Computed values

Crystal & System & Theory & Remark & Result \\
\hline
wurtzite ZnO with Hf on 4.17% of the cation sites and compensating vacancies on 4.17% of the cation sites & stress-free, one quasi-random Zn44Hf2O48 cell & r2SCAN+rVV10 & - & mean bond length of hafnium atoms 1.973 angstrom \\
perovskite cell of 8 SrTiO₃ units with co-substitution of 4 Sr by Ba and 4 Ti by Hf & one quasi-random cell, stress-free, space group Cc & r2SCAN+rVV10 & not checked against measurements & avg. bond distance for Hf 2.064 angstrom; shortest Hf bond length 2.014 angstrom; Hf-site ECoN 6; maximum atomic displacement of Hf relative to its ideal position 0.04 angstrom; maximum atomic displacement of O relative to its ideal position 0.34 angstrom \\